First-principles data

1. amorphous SiO2 with 4.1 OH per nm², band of the bend of OH bonded to Si (mixed with the Si-O stretch of OH bonded to Si; the highest in wavenumber of 3 such; one mode per cell) at the reacting site after the step O-H* + O-MoCl4* → (O)2MoCl3* + HCl (earlier: MoCl5 binds at O-H and loses Cl as HCl), 1.5 nm² cell: r2SCAN+rVV10 (remark: not checked against measurements; one small patch, and a learned potential made the glass; the product may have lower forms) infrared intensity (per cell, field normal to the surface) 41 km/mol